pristine Mo(110), tricarbonyl(cycloheptatriene)molybdenum adsorbed on a full inhibitor layer of (dimethylamino)trimethylsilane (bound by SiMe3(NMe2) → SiC5H14N* + ½ H2; 2.0 per nm²), less one molecule per cell,, 1.54 nm² cell
functional: rev-vdW-DF2//r2SCAN+rVV10
remark: not checked against measurements; the adsorbed molecule has taken so much charge that it has all but reacted
non-dissociative adsorption energy (negative if bound): -5.18 eV

hydroxylated monoclinic ZrO2(-111) slab carrying 2.3 terminal OH groups, 2.3 bridging OH groups and 2.3 H2O molecules per square nanometer, band of the bend of OH bonded to two Zr (the lower in wavenumber of 2 such; 3 modes per cell), 1.3 nm² cell
functional: r2SCAN+rVV10
remark: not checked against measurements
infrared intensity I⊥ (per cell, field perpendicular to the surface plane): 250 km/mol

1L-BN on polar 1L-In2Te3 (α-In2Se3 type), √3×√3 on 1×1 cells, rotated by 30°, the polar layer strained to fit, the polar layer's dipole towards BN, which lies on its fourfold side
functional: r2SCAN+rVV10
remark: not checked against measurements
interlayer binding energy: 13.28 meV/Å^2
interlayer spacing d (between the facing atomic planes): 3.630 angstrom
ΔV (vacuum above minus vacuum below): 1.156 V
number of electrons transferred per unit area from the polar layer to BN: -5.50 ×10¹² cm⁻²

glassy ZrB2, without spin
functional: r²SCAN
remark: a learned potential made the glass
mean Bader charge q(B): -0.79 e
mean Bader charge q(Zr): 1.57 e

pristine Cu(111), reaction C6H6N* + H2 → aniline + H* at a full inhibitor layer of aniline (bound by aniline → C6H6N* + ½ H2; 5.4 per nm²), 1.48 nm² cell, gas at 10 Pa
functional: transition-state theory on rev-vdW-DF2//r2SCAN+rVV10
remark: r2SCAN+rVV10 missed its lab check on layers' densities and losses; a higher saddle may lie on the way; the loss may only thin the layer
log10 of the net rate per site in s⁻¹ at 150 °C, ignoring competing reactions: -5.0
log10 of the net rate per site in s⁻¹ at 250 °C, ignoring competing reactions: -3.6
log10 of the net rate per site in s⁻¹ at 350 °C, ignoring competing reactions: -2.6
log10 of the net rate per site in s⁻¹ at 450 °C, ignoring competing reactions: -1.9

zincblende InP, Va_P defect, net spin 1 μB at charge +2 and 0 μB at charge +1
functional: HISS
remark: one charge is never the lowest (negative U); this method missed its lab check
(+2/+1) double donor level above the valence band: 0.38 eV
(+2/+1) double donor level below the conduction band: 1.35 eV

gas-phase dissociative electron attachment e⁻ + SiH3Et → SiH3⁻ + C2H5
functional: B2GP-PLYP-D3(BJ)//ωB97X-D3(BJ)
remark: not checked against measurements
thermochemical onset at 0 K: 2.27 eV

solid Ru(C11H19Si)2 (C11H19Si has SMILES CC(C)(C)[Si](C)(C)[c-]1cccc1), molecular crystal, space group Pbcn, 4 formula units per primitive cell, hypothetical packing copied from the Fe analogue
functional: r2SCAN+rVV10//rev-vdW-DF2
remark: the same calculation in rev-vdW-DF2 missed its lab check on differences between like compounds
static sublimation energy without vibrational contributions: 138.6 kJ mol⁻¹
Δ_subH at 298 K (approximated by static Δ_subE − 2RT): 133.7 kJ mol⁻¹

N substituting for one Ni atom at a depth of 0.3 Å in Ni/Si-terminated NiSi(111), axes b < a < c, N relaxes off the site
functional: RPBE on rescaled rev-vdW-DF2 geometries
remark: the same calculation in rev-vdW-DF2 missed its lab check on pure metals
substitution energy of N for Ni (N referenced to gas-phase NH3 minus 3/2 H2, Ni to ferromagnetic bulk Ni): 1.46 eV
segregation energy relative to the equivalent site 4.0 Å below the surface (negative if this site is favored): -1.38 eV

cubic C (space group Fd-3m), Va_C–Va_C center, charge +1, spin 1/2, about Cs symmetry, nucleus: C with 3 C at 1.49 to 1.50 Å, 3.07 Å from the atom with the most spin, mean of 2 alike
functional: r2SCAN on HSE06 geometries
remark: may be spin-contaminated
net spin within the atom's Voronoi cell: 0.361 electrons

structurally rearranged fluorine-bearing amorphous HfO2 with 0.8 oxygen atoms per square nanometer each replaced by 2 F, removal of one surface atom as HfF4(g), 1.20 nm² cell
functional: r2SCAN+rVV10
remark: not checked against measurements; an upper bound; one patch of a glass that a learned potential made
energy required for removal at the least strongly held site found, any ligands being taken from the surface: 4.71 eV

α-cristobalite SiO2(101) with 4.9 single silanols per nm², Sn atom (in C4H13N2OSn; bonded to O and 2 N, and to O of the surface) of the adsorbed product of the step O-Sn(NMe2)3* + H2O → O-Sn(NMe2)2(OH)* + HNMe2 (earlier: Sn(NMe2)4 binds at O-H and loses NMe2 as HNMe2), coverage 0.61 per nm²
functional: r2SCAN+rVV10
remark: the product may have lower forms
d_Sn-O: 1.98 angstrom
minimum bond distance r_min(Sn–N): 2.01 angstrom
longest Sn-N bond distance: 2.04 angstrom
adsorbate–surface Sn–O bond length: 1.95 angstrom
vertical offset Δz from the highest non-H atom of the pre-adsorption surface: 1.4 angstrom

C_Sc in ScSi(010) (Sc termination, depth 2.6 Å), axes c < a < b, C relaxes off the site
functional: RPBE on rescaled rev-vdW-DF2 geometries
remark: the same calculation in rev-vdW-DF2 missed its lab check on pure metals; run without spin, though it may be magnetic; metastable, as the impurity lies lower away from the site; reference state: run without spin, though it may be magnetic; reference state: metastable, as the impurity lies lower away from the site
segregation energy relative to the equivalent site 4.8 Å below the surface (negative if this site is favored): -0.31 eV

gas-phase dissociative ionization e⁻ + SnH2Et2 → SnHEt2⁺ + H + 2 e⁻
functional: PBE0-D3(BJ)//ωB97X-D3(BJ)
remark: not checked against measurements
thermochemical onset at 0 K: 9.58 eV

amorphous phase of In-Ga-Zn-O with 3:1:2 cation stoichiometry, O atom (bonded to 2 In and 2 Zn at 1.93 to 2.22 Å), defect-free, quenched sample 2
functional: r2SCAN with semicore states
remark: such values missed their lab check; a learned potential made the glass
¹⁷O quadrupolar coupling constant C_Q: 3.45 MHz

two-atom system of uncharged Zn and Kr in free space, lowest electronic state found, relative to the separate atoms
functional: scalar-relativistic ωB97M-V
remark: not checked against measurements
potential energy of interaction with the atoms 0.6 Å apart: 977.8 eV
potential energy of interaction with the atoms 0.7 Å apart: 558.2 eV
potential energy of interaction with the atoms 0.8 Å apart: 318.2 eV
potential energy of interaction with the atoms 0.9 Å apart: 191.0 eV
potential energy of interaction with the atoms 1 Å apart: 120.3 eV
potential energy of interaction with the atoms 1.1 Å apart: 78.46 eV